Simulation summary

Compound; Space group; Theory; Lightness in the CIE L*a*b* color space; CIELAB a*; Color parameter b*; CIE 1976 a,b chroma
TiV₂W; F4̄3m; DFT (r2SCAN); 78; 1; 1; 1
ordered CaCu₂Sn₁.₅Ge₀.₅; P4̄m2; DFT (r2SCAN); 75; 16; 8; 18